Calculations on the reaction Mo(CO)6 → Mo(CO)5* + CO on aminated m-HfO2(001) with 3.8 bridging NH2/nm² and 3.8 bridging OH/nm² (in-plane cell area 1.06 nm²) with HSE06-D3(BJ)//r2SCAN+rVV10 (remark: not checked against measurements; the slab has a lower form) yield a reaction energy with the products still adsorbed, referenced to the separated reactants of -0.02 eV, an overall reaction energy, separated reactants to separated products of 0.17 eV and a desorption energy E_des of the gas-phase product of 0.19 eV.